Calculated properties

[r²SCAN] excess Sc atom in non-crystalline Si₂N₂O, charge state +3, ground-state site in each structural model, averaged over models (remark: this method missed its lab check; a learned potential made the glass; the guest binds to a flaw of the glass in some cells): distance from Sc to its nearest atom = 1.93 Å